PBE0 run on monoclinic ScAl3O6 (space group Cm) finished: calculated band gap = 6.85 eV
PET-OMAD-S (machine-learned potential) run on MgCdZnO3 (space group P3m1), +4.5% uniaxial strain along [0001], other dimensions held finished: lowest zone-centre optic mode frequency (negative when imaginary) = 64.49 cm-1
DFT-LDA run on Ti4CN3 (space group C2/m), +1.6% uniaxial strain along [100], other dimensions held finished: electronic density of states near the Fermi level (within about 0.2 eV) = 0.365 states/eV per atom, strain-induced change in total energy = 4.165 meV per atom, axial stress under uniaxial loading (tensile positive) = 8.757 GPa
DFT (PBEsol) run on B2 TiZn, biaxially strained by +1.6% in the (001) plane finished: volume per atom = 15.0 Å³ per atom
DFT (PBEsol) run on LaLi2ScO4 (space group C2/m), at 10 GPa finished: mass density = 5.005 g/cc, mean distance to the closest neighbouring atom = 2.048 Å, average nearest-neighbor distance at the 6-coordinate Sc site = 2.099 Å
PBE+U run on tetragonal Na6Co2O5 (space group P42/mnm) finished: volume per atom = 15.2 Å³ per atom
SevenNet-0 (machine-learned potential) run on cubic GdScFe4 (space group F-43m) finished: formation energy = -0.20 eV per atom
DFT (PBE) run on tetragonal ordered GeS0.5Te0.5 (space group P4/mmm) finished: volume per atom = 23.8 Å³ per atom